Computed values

Crystal  Space group  Case  Theory  Electron affinity (EA) [eV]
GeS (germanium(II) sulfide)  -  2D form  PBE  3.34
AgI (silver monoiodide)  Fm3̄m, No. 225  (110) face, slab thickness = 12.7 Å  PBE0@PBE  3.73